Calculated properties

We ran r²SCAN+rVV10//rev-vdW-DF2 on breakdown of Ti(CH₃)Cl already adsorbed on N/Ti-terminated TiN(100) into TiCl* and CH₃* (remark: this method puts whole depositions too far uphill) and found that its reaction energy (each species adsorbed separately) is 1.34 eV.
When w-GaN:Sc with Sc at 50% of cation sites, located in every other (0001) cation plane (stress-free, Ga24Sc24N48 cell) is calculated with DFT (LDA) (remark: not checked against measurements), the electromechanical coupling kt² is 11.1 %.
When Na on Hf's site in monoclinic HfO2 [P21/c] (net spin 2 μB at charge +1 and 1 μB at charge 0) is calculated with DFT (r2SCAN) (remark: the same atoms are lower as another defect; one charge would lose its carrier to a band), the mass-weighted displacement ΔQ between the charge states (+1/0) is 4.09 amu^½ Å and the largest displacement of an atom between the charge states (+1/0) is 0.53 Å.
We ran rev-vdW-DF2 on substrate-free 1L 2H-WSe₂ with one Cu adatom (remark: such values missed their lab check) and found that its transition level above valence band (+1/0) is 0.69 eV, its transition level below conduction band (+1/0) is 0.91 eV, its transition level relative to the vacuum level (+1/0) is -4.62 eV, its transition level above valence band (0/-1) is 1.58 eV, its transition level below conduction band (0/-1) is 0.02 eV and its transition level relative to the vacuum level (0/-1) is -3.74 eV.
When few-layer WS₂ (N = 3, stacking order AbA BcB CbC) (sites lettered from the bottom, anions in capitals) is calculated with HSE06 on r²SCAN+rVV10 geometries (remark: not checked against measurements), the computed band gap is 1.77 eV.
We ran HSE06-D3(BJ) on r²SCAN+rVV10 geometries on an antiparallel bilayer of SnS2 sliding from AbC AcB to AbC BaC stacking (at -2% biaxial strain, sites lettered from the bottom, anions in capitals) (remark: not checked against measurements) and found that its change in the electrostatic potential step (vacuum above minus below) is -2.9 mV and its switchable 2D polarization (half the magnitude of the change in the vertical dipole per area) is 0.013 pC/m.
We ran HSE06 on r²SCAN geometries on an O atom (bonded to 1 In and 3 Zn at 1.97 to 2.12 Å) in amorphous mixed oxide of indium, gallium and zinc in the atomic proportions 5:1:6 (defect-free, quenched sample 1) (remark: such values missed their lab check; a learned potential made the glass) and found that its quadrupole coupling C_Q of ¹⁷O is 3.31 MHz.
We ran rev-vdW-DF2//r²SCAN+rVV10 on Si₀.₅Ge₀.₅(100)-(2×1) with H-capped dimers (one H per dimer atom) and adsorbed CH₃F (coverage 0.82 per nm², intact) (remark: not checked against measurements; one random arrangement of the alloy) and found that its adsorption energy (negative if bound) is -0.22 eV.
When ScGe2 [Cmcm] (r2SCAN structure, axes c < a < b) is calculated with HSE06 + Boltzmann transport with a constant relaxation time (remark: the same calculation in r2SCAN missed its lab check on Hall coefficients for a constant mean free path; a component's sign depends on the scattering that is assumed; so anisotropic that a polycrystal's value can lie far from the mean), the ordinary weak-field Hall coefficient at 295 K (negative if electron-like) (field along a) is 0.284 ×10⁻¹⁰ m³/C, the ordinary weak-field Hall coefficient at 295 K (negative if electron-like) (field along b) is -0.248 ×10⁻¹⁰ m³/C, the ordinary weak-field Hall coefficient at 295 K (negative if electron-like) (field along c) is 1.48 ×10⁻¹⁰ m³/C and the ordinary weak-field Hall coefficient at 295 K (negative if electron-like) (averaged over directions) is 0.507 ×10⁻¹⁰ m³/C.
We ran CCSD(T)//ωB97X-D3(BJ) on dissociative electron attachment to gas-phase SnCl₂I yielding SnCl₂⁻ + I (remark: not checked against measurements) and found that its thermochemical threshold energy at 0 K is -0.90 eV.
When an N atom (in C3H8HfN; bonded to 2 C and Hf) of the adsorbed product of the step O-H* + (O)2Hf(NEtMe)2* → (O)3Hf(NEtMe)* + HNEtMe (earlier: Hf(NEtMe)4 binds at O-H and loses NEtMe as HNEtMe, then the grafted group loses NEtMe as HNEtMe to another O-H) on amorphous SiO2 with 4.1 OH per nm² (coverage 0.69 per nm²) is calculated with r²SCAN ΔSCF on r²SCAN+rVV10 geometries (remark: its lab check passed, but had no case like this; one small patch, and a learned potential made the glass; the surface is metastable, as it has a lower form; the product may have lower forms), the core-level N 1s binding energy (from the vacuum level of the adsorbate-free surface, calibrated to one measured line) is 403.68 eV.
We ran ωB97M-V//ωB97X-D3(BJ) on gas-phase fragmentation of the RuH(CO)₄⁻ anion to RuH(CO)₃⁻ and neutral CO (remark: not checked against measurements) and found that its dissociation energy at 0 K is 1.72 eV.
When a Ge2O≡Si• center near the interface of HfO₂/SiO₂ with Si₀.₇₅Ge₀.₂₅(001) coherently strained to Si (0.4 Å into the Si0.75Ge0.25 from interface 4, the lower (001) face of Si0.75Ge0.25 against SiO2, total charge 0, reaction: Si-H + NH3 → Si-NH2 + H2) is calculated with HISS (remark: one path at one site in one model; the molecule starts bonded to another atom; not checked against measurements), the forward barrier is 2.94 eV.
When Hf₀.₅Zr₀.₅O₂:(Ca,W) in the polar Pca2₁ phase, on 6.25% and 6.25% of cation sites respectively (stress-free, one quasi-random Hf14Zr14Ca2W2O64 cell, uniform polarization reversal through the tetragonal structure) is calculated with DFT (PBEsol) (remark: the same calculation in r2SCAN+rVV10 missed its lab check; real films switch at far lower fields), the intrinsic coercive field from the path's steepest slope (forward) is 9.5 MV/cm and the intrinsic coercive field from the path's steepest slope (backward) is 9.5 MV/cm.
We ran DFT (r2SCAN) on Y-site Cu in bixbyite Y₂O₃ (on the 8a site with 6 O neighbours at a mean 2.28 Å) (remark: the spin is unsure) and found that its local moment on the Cu atom (charge 0, in its PAW sphere) is 0.89 μB and its local moment on the Cu atom (charge -1, in its PAW sphere) is 0.66 μB.
We ran ωB97X-D3(BJ) on gaseous [GaI3]2 (name: gallium triiodide dimer) and found that its zero-point energy is 0.146 eV, its lowest harmonic wavenumber is 17 cm-1 and its highest harmonic wavenumber is 313 cm-1.
We ran scalar-relativistic r²SCAN on an isolated pair of neutral Si and Zn atoms (lowest electronic state found, classical scattering by the repulsive part of the potential, by centre-of-mass energy) (remark: not checked against measurements) and found that its momentum-transfer cross section (at 100 eV) is 2.98 Å², its momentum-transfer cross section (at 300 eV) is 1.78 Å², its momentum-transfer cross section (at 1000 eV) is 0.899 Å² and its momentum-transfer cross section (at 3000 eV) is 0.417 Å².
When an O atom (bonded to 2 In, 1 Ga and 1 Zn; 2.73 Å from the defect) at an O vacancy holding one H (charge +1; as H on metal; the missing O was bonded to 1 In, 1 Ga and 2 Zn; nearest metals Zn at 1.7 Å, Zn at 1.9 Å, Ga at 2.2 Å, In at 2.5 Å and Zn at 3.1 Å) in amorphous InGaZnO₄ with a low mass density of 4.75 g cm⁻³ is calculated with DFT (r2SCAN) (remark: not checked against measurements; a learned potential made the glass; without the cell's charged background, about 0.2 eV higher per unit of positive charge; with the core hole its sign may differ), the initial-state O 1s binding-energy shift (relative to its element's mean in the defect-free film) is -0.15 eV and the initial-state O 1s binding-energy shift (relative to the same atom without the defect) is -0.05 eV.
We ran B3LYP-D4/C-PCM with no outer waters on [Al(C₁₀H₁₂N₂O₈)]− in water (distorted octahedral, singlet, ligand bound by 2 amine N and 4 carboxyl O; ligand, in any protonation state: ethylenediaminetetraacetate) and found that its highest harmonic wavenumber is 3144 cm-1.
We ran ωB97M(2)//PBE0-D3(BJ) on the gas-phase reaction P(SiH3)3 → P(SiH3)2 + SiH3 and found that its bond dissociation enthalpy at 298 K is 314.1 kJ/mol.
When the 12-formula-unit anatase TiO₂ cell containing 2 Al_Ti and 1 oxygen vacancy (V_O) (lowest arrangement found, stress-free, space group C2/m, the ideal anatase cell's axes a ≤ b) is calculated with DFT (LDA) (remark: the same calculation in PBEsol on the r2SCAN+rVV10 structure missed its lab check), the optical permittivity along a is 5.85, the optical permittivity along b is 5.63 and the optical permittivity along c is 5.61.
When bond breaking in a free ZnCl molecule to give neutral Zn and Cl atoms is calculated with ωB97M-V//ωB97X-D3(BJ) (remark: not checked against measurements), the bond dissociation energy at 0 K is 2.12 eV.
When gaseous MnCp2⁻ (singlet, anion of: bis(cyclopentadienyl)manganese) is calculated with ωB97X-D3(BJ), the Hirshfeld charge on the Mn atom is -0.01 e and the Hirshfeld charge on each cyclopentadienyl ligand is -0.49 e.
When the gas-phase dissociative ionization e⁻ + SiH2(OEt)2 → SiH2(OEt) + OEt⁺ (rearranged) + 2 e⁻ is calculated with B2GP-PLYP-D3(BJ)//ωB97X-D3(BJ) (remark: not checked against measurements), the thermochemical threshold energy at 0 K is 11.29 eV.
When MoO₂ on Mo(321) is calculated with rev-vdW-DF2, the shortest bond from adsorbate Mo to surface Mo is 2.42 Å, the shortest bond from adsorbate O to surface Mo is 2.04 Å and the longest Mo-O bond length within the adsorbate is 2.02 Å.
We ran CCSD(T)//ωB97X-D3(BJ) on gaseous TeF (name: tellurium monofluoride) and found that its adiabatic electron affinity is 2.13 eV.
When an isolated pair of neutral Sc and Xe atoms (lowest electronic state found, spin-unrestricted) is calculated with scalar-relativistic r²SCAN (remark: spin-contaminated, so the true ground state's may differ), the net number of unpaired spins (0.3 Å apart) is 1, the net number of unpaired spins (0.35 Å apart) is 1, the net number of unpaired spins (2.2 Å apart) is 1, the net number of unpaired spins (2.4 Å apart) is 1, the net number of unpaired spins (2.6 Å apart) is 1 and the net number of unpaired spins (2.8 Å apart) is 1.
We ran rev-vdW-DF2 on scission of SiHI₂* into SiHI* and I* on the (011) face of PtSi terminated by Si (axes b < a < c) (remark: the saddle has no imaginary mode on a rigid slab) and found that its Si-I distance in the transition state (breaking bond) is 2.77 Å, its net Bader charge on the adsorbate in the transition state is 0.09 e and its zero-point correction to the forward barrier is -0.02 eV.
When SiI₄ on amorphous Al₂O₃ with 7.2 OH/nm² (coverage 0.90 per nm², reacted: split into SiI3 (on O) and I (unbound), 1 I-Si bond opened) is calculated with r²SCAN+rVV10 (remark: not checked against measurements; one small patch, and a learned potential made the glass; the surface is metastable, as it has a lower form; other products may be lower), the reactive adsorption energy from the gas (negative if exothermic) is -1.75 eV.
We ran r²SCAN+rVV10//PBE0-D3(BJ) on the gas-phase reaction NHCHCHNH → NHCHCN + H2 (remark: not checked against measurements) and found that its reaction enthalpy at 298 K is 80.0 kJ/mol.
When As on N's site in YAl3N4 [Cm] (an ordered alloy, on the 2a site with 4 Al neighbours at a mean 2.02 Å) is calculated with DFT (r2SCAN), the distance from the As atom to its nearest neighbour, Al (charge 0) is 2.40 Å and the displacement of the As atom from the lattice site (charge 0) is 0.16 Å.
When iPr-dad adsorbed on Al/Co-terminated CoAl(110) (iPr-dad: 1,4-diisopropyl-1,4-diazabutadiene) is calculated with optB88-vdW//rev-vdW-DF2 (remark: the same calculation in rev-vdW-DF2 missed its lab check), the adsorption energy (negative if bound) is -3.19 eV and the formation energy (against CH4(g), NH3(g) and H2(g)) is 5.00 eV.